Simulation summary

According to r2SCAN meta-GGA, interstitial sodium at an undissociated basal-plane screw dislocation in GaN in P6<sub>3</sub>mc, No. 186 (Burgers vector 1/3⟨11-20⟩, line along ⟨11-20⟩, core structure: shuffle set, in the middle of a six-membered ring, one defect per 12.7 Å of line) has a distance from Na to its nearest atom (in the bulk, charge +1) of 2.13 Å and a Löwdin charge of Na (in the bulk, charge +1) of 0.87 e.
According to harmonic transition-state theory on rev-vdW-DF2, the reaction Rh(EtCp)(cod)* → Rh(cyclo[CH2CH2CHCHCH2CHCHCH])(EtCp)* + H* on Rh(211) precovered with 7.9 NH per nm² (1.78 nm² cell, cod: 1,5-cyclooctadiene) (remark: this method missed its lab check on clean surfaces' barriers; may be too fast, as any rise to the separated fragments isn't counted) has a log10 of the forward rate constant in s⁻¹ (200 °C) of 3.3, a log10 of the forward rate constant in s⁻¹ (300 °C) of 4.9 and a log10 of the forward rate constant in s⁻¹ (400 °C) of 6.1.
According to r2SCAN meta-GGA, the recoil ejection of TiO from the surface of TiN(100) with each replaced N exchanged for 2 O, 8.4 per nm², starting from the bare surface (outward-normal kick to the whole TiO group incl. shared ligands, 1 Ti-N, 3 Ti-O and 2 O-Ti bonds to the surface, Ti 2.55 Å below the highest atom, 0.71 nm² cell, 0 K) (remark: not checked against measurements) has a frozen-atom removal energy (to take neutral TiO far away with every atom frozen) of 11.92 eV.
At the HSE06 hybrid DFT level, a silicon substitutional on aluminum neighboring a zirconium substitutional on aluminum (SiAl–ZrAl) in sapphire (Al<sub>2</sub>O<sub>3</sub>) (charge -1, spin 1/2, about C1 symmetry, nucleus: Zr with 6 O at 2.10 to 2.23 Å, part of the defect and with the most spin) (remark: hardly checked against measurements for such a metal; this charge is never the stable one; much of the isotropic part may be the PAW potential's error; the isotropic part is numerically unsure by about 3 MHz; the orbital term is left out, and may be large; the isotropic part lacks core polarization) shows a principal ⁹¹Zr hyperfine value (smallest in size) of 70.0 MHz, a principal ⁹¹Zr hyperfine value (middle in size) of 120 MHz and a principal ⁹¹Zr hyperfine value (largest in size) of 142 MHz.
At the harmonic transition-state theory on optB88-vdW//rev-vdW-DF2 level, the bond-breaking step IrCl(CO)<sub>3</sub>* → Ir(CO)<sub>3</sub>* + chlorine adatom on iridium (111) with a preadsorbed NH density of 5.8 nm⁻² (simulation cell of 1.03 nm² in the surface plane) (remark: the same calculation in rev-vdW-DF2 missed its lab check on clean surfaces' barriers; a bond is so stretched that an adsorbate may be little more than its pieces; the layer rearranges into a higher form than its reference, and a lower one may exist; the saddle has no imaginary mode on a rigid slab; may be too fast, as any rise to the separated fragments isn't counted) shows a log10 of the forward rate constant in s⁻¹ (200 °C) of 8.6, a log10 of the forward rate constant in s⁻¹ (300 °C) of 9.3 and a log10 of the forward rate constant in s⁻¹ (400 °C) of 9.8.
According to r2SCAN ΔSCF on r2SCAN+rVV10 geometries, a C atom (in C4F3; bonded to 2 C and F) of reacted hexafluorobutadiene (split into 3 × F (on La) and C4F3 (on La and O)) on clean (0001) surface of hexagonal La<sub>2</sub>O<sub>3</sub> (adsorption density 0.83 nm⁻²) (remark: its lab check passed, but had no case like this; other products may be lower; a little less sure, as it converged slowly) has a core-level C 1s binding energy (from the vacuum level of the adsorbate-free surface, calibrated to one measured line) of 292.30 eV.
At the GGA-PBEsol level, GeTe in R3m, No. 160 (polar rhombohedral structure, shear along [-1101] on (11-20), other stresses fully relaxed) (remark: the same calculation in r2SCAN missed its lab check) shows an ideal shear strength (first peak of the true stress) of 3.89 GPa.
At the r2SCAN-D4//ωB97X-D3(BJ) level, the gas-phase protolysis Pt(CH3)3Cp + HBr → Pt(CH3)2CpBr + CH4 (remark: the same calculation in ωB97M-V missed its lab check on activation energies) shows a transition-state enthalpy at 298 K (relative to the separated reactants, singlet path, step 1 of 2) of 81.5 kJ/mol.
At the transition-state theory on PBEsol with r2SCAN+rVV10's prefactor level, a single Pt adatom on Cu(110) under 1.5% of biaxial tension (remark: not checked against measurements) shows a rate per path of hopping in the second easiest direction (25 °C) of 3.6e-23 s⁻¹, a rate per path of hopping in the second easiest direction (100 °C) of 3.4e-16 s⁻¹, a rate per path of hopping in the second easiest direction (250 °C) of 3.1e-08 s⁻¹ and a rate per path of hopping in the second easiest direction (400 °C) of 0.00079 s⁻¹.
According to r2SCAN meta-GGA, a Ga atom (bonded to 4 O; 3.05 Å from the defect) at interstitial H (charge -1; as H on metal; nearest metals Ga at 1.6 Å, Zn at 2.0 Å, Ga at 3.1 Å, Zn at 3.1 Å and Zn at 3.2 Å) in a-GaZnO (Ga:Zn = 5:1) (remark: not checked against measurements; a learned potential made the glass; usually not the lowest form at this charge; includes a lasting rearrangement of the glass; without the cell's charged background, about 0.2 eV higher per unit of positive charge; with the core hole its sign may differ) has an initial-state Ga 1s binding-energy shift (relative to its element's mean in the defect-free film) of -0.42 eV and an initial-state Ga 1s binding-energy shift (relative to the same atom without the defect) of -0.31 eV.
At the binary-encounter-Bethe (BEB) theory on G0W0 levels//ωB97X-D3(BJ) level, gaseous IrCp(vtms)(CO) (name: carbonyl(cyclopentadienyl)(vinyltrimethylsilane)iridium) (remark: not checked against measurements) shows a total electron-impact ionization cross section at 8 eV of 0.111 Å², a total electron-impact ionization cross section at 10 eV of 1.22 Å², a total electron-impact ionization cross section at 12 eV of 3.41 Å², a total electron-impact ionization cross section at 15 eV of 7.83 Å², a total electron-impact ionization cross section at 20 eV of 16.9 Å² and a total electron-impact ionization cross section at 30 eV of 29.7 Å².
At the BEEF-vdW on rev-vdW-DF2 geometries level, an ordered monolayer of the carboxylic acid C5H10O2 (R-COOH → RCOO* + H*, R = butyl, H* on a surface anion) on unpassivated (10-10) face of wurtzite ZnO (Γ = 4.47 molecules nm⁻², 3/cell) (remark: this kind of calculation missed its lab check; such changes were mostly too negative) shows a change in work function on coating (the step in the vacuum level, with no band bending) of -0.47 eV.
According to r2SCAN meta-GGA, a vacancy of Se next to a vacancy of Zn in zinc-blende ZnSe in F-43m (charge 0) has a Bader charge of Se (mean over 3 atoms 2.9 Å from the defect's centre) of -0.74 e, a Bader charge of Zn (mean over 3 atoms 3.6 Å from the defect's centre) of 0.77 e, a Bader charge of Zn (mean over 6 atoms 4.1 Å from the defect's centre) of 0.79 e, a Bader charge of Zn (mean over 3 atoms 4.9 Å from the defect's centre) of 0.79 e and a Bader charge of Se (one atom 5.1 Å from the defect's centre) of -0.80 e.
According to r2SCAN+rVV10, a shorted capacitor of wurtzite Al0.86Sc0.14N (0001) between N-ended NbN(111) electrodes (8 cation planes thick, ordered alloy with zigzag chains of the rarer cation, rock-salt NbN strained to fit the film, single domain, at the interface that the polarization points away from) (remark: not checked against measurements; an electrode reconstructed; an interface reacted; the film reconstructed here) has an areal density of contacts from the film's N to the electrode's Nb of 8.2 per nm², a shortest length of contacts from the film's N to the electrode's Nb of 2.01 Å, a mean length of contacts from the film's N to the electrode's Nb of 2.11 Å, an areal density of contacts from the film's Sc to the electrode's N of 3.3 per nm², a shortest length of contacts from the film's Sc to the electrode's N of 2.43 Å and a mean length of contacts from the film's Sc to the electrode's N of 2.50 Å.
According to r2SCAN+rVV10, an α-In2Se3-type monolayer of Al2S2Se (S-Al-S-Al-Se from the bottom) (the polar form is the one with its fourfold metal below, in a form with sixfold metals and the middle anion off-centre, on its own relaxed lattice) (remark: not checked against measurements) has an energy relative to the polar form of 163.81 meV per 5-atom cell.
At the DD-PBE0 on HSE06 geometries level, a nitrogen substitutional on oxygen neighboring a tantalum substitutional on hafnium (NO–TaHf) in ordered Hf<sub>0.5</sub>Zr<sub>0.5</sub>O<sub>2</sub> in Pc, No. 7 (polar orthorhombic phase, Hf and Zr in alternate (001) planes, charge -1, spin 1/2, on the O site with 2 Hf and 2 Zr at a mean 2.19 Å, about C1 symmetry, nucleus: Zr with 7 O at 2.04 to 2.25 Å, 3.46 Å from the atom with the most spin) shows a net spin on the atom (in its Voronoi cell) of 0.013 electrons.
At the rev-vdW-DF2//r2SCAN+rVV10 level, the etch step (*N)2(*NH)SiF + HF(g) + HF(g) → (*N)(*NH)SiF2 + *NH + HF(g) (HF breaking the Si-N back bond (to *N), with a second HF as the proton's relay) on F/NH-terminated β-Si<sub>3</sub>N<sub>4</sub>(0001) (6.0 F/nm², 6.0 NH/nm²) (periodic slab with a lateral area of 1.50 nm²) (remark: r2SCAN+rVV10 missed its lab check on barriers; the saddle may be that of another motion) shows an activation barrier (from the adsorbed state) of 0.86 eV, a transition-state energy (relative to the separated reactants) of 0.20 eV and an overall barrier (largest rise from any state to a later one, desorption included) of 0.89 eV.
At the r2SCAN on r2SCAN+rVV10 geometries level, reacted SiF4 (split into F3Si (on O and Ti) and F (on Ti)) on pristine anatase TiO<sub>2</sub>(101) (adsorption density 0.86 nm⁻²) (remark: other products may be lower) shows a shift of the vacuum level by the adsorbate (relative to the adsorbate-free surface) of 0.48 eV.
According to ωB97M-V//r2SCAN+rVV10, the reaction O-AlMe(OiPr)* + H2O → O-Al(OH)(OiPr)* + CH4 (co-reactant's ligand exchange; following O-H* + AlMe2(OiPr) → O-AlMe(OiPr)* + CH4; the grafted Al is bonded to one O and one OH of the surface) on amorphous Ta2O5 with 4.7 OH per nm² (1.27 nm² cell) (remark: not checked against measurements; one patch of a glass that a learned potential made) has an adsorption energy before reaction (negative if bound) of -0.63 eV, a reaction energy (from the separated reactants to the separated products) of -1.29 eV, a reaction energy (from the separated reactants to the separated products, at the best site found) of -1.39 eV, a reaction energy (from the separated reactants to the adsorbed products, before desorption) of -1.55 eV and a desorption energy of the gaseous product of 0.26 eV.
At the r2SCAN molecular dynamics level, one impact of a neutral 15 eV Ar atom on H-terminated Si(100)-(2×1) (one H per dimer atom) (0° incidence, line of flight 1.92 Å from Si located 1.2 Å under the top and 0.14 Å from Si located 2.5 Å under the top, surface temperature 0 K, depths relative to the host's highest atom, below positive) (remark: one trajectory, not a mean) shows a kinetic energy of the slab (at 499.3 fs) of 6.48 eV and a kinetic energy of the slab (at 541.1 fs) of 4.59 eV.
At the r2SCAN+rVV10 level, a C atom (bonded to 3 H and C; one of 2 alike) of intact adsorbed AlMe2(OiPr) on bare cubic TaN(100), distorted (coverage 0.65 per nm²) (remark: the thin slab distorts; the surface is metastable, as it has a lower form) shows a bond length C-H of 1.09 Å, a bond length C-C of 1.52 Å and a height above the adsorbate-free surface's top heavy atom of 3.2 Å.
According to DFT-LDA, (Mg, Mo)-codoped GaN in the rocksalt structure (25% and 8.33% of cation sites, respectively) (stress-free, Ga<sub>32</sub>Mg<sub>12</sub>Mo<sub>4</sub>N<sub>48</sub> SQS supercell, one configuration) (remark: not checked against measurements) has a lattice constant a of 4.232 Å.
At the transition-state theory on r2SCAN+rVV10 level, the reaction Ge-Se + HCl → Ge-Cl + H-Se of one molecule with one Ge-Se bond in amorphous GeSe (at one 2.4 Å bond picked as typical, with the attacked Ge bonded to 4 Se, and the leaving Se to 2 Ge at an angle of 98° to the bond) (remark: not checked against measurements; a learned potential made the glass; may be several orders of magnitude too high; the highest of 2 saddles; rough, as the saddle's unstable mode wasn't resolved; a higher saddle may lie on the way; no tunnelling or back reaction) shows a log10 of the rate constant in s⁻¹ (once the molecule is beside the bond, 25 °C) of -0.6 and a log10 of the rate per bond in s⁻¹ (in equilibrium with the gas at 1 bar, 25 °C) of -10.5.
According to HSE06 hybrid DFT, near-interface H interstitial in the o-HfO<sub>2</sub>(100)/a-SiO<sub>2</sub> stack (within amorphous SiO<sub>2</sub>, 2.8 Å off interface 2, attached to 1 O in charge state q = +1, to 1 Hf and 1 Si in charge state q = -1) (remark: one site in one model; one charge is only metastable; its depth differs with its charge; this method missed its lab check) has a transition level above valence band of orthorhombic HfO2 (+1/0) of 6.28 eV, a transition level below conduction band of orthorhombic HfO2 (+1/0) of -0.25 eV, a transition level above valence band of amorphous SiO2 (+1/0) of 6.75 eV and a transition level below conduction band of amorphous SiO2 (+1/0) of 0.73 eV.